DFT results

[the study of adsorption in HSE06 (starting from r2SCAN's structures)] tetragonal AgZn2InS4(110) surface (I-4, #82), slab: large: adsorption energy of CO by HSE06 = -0.43 eV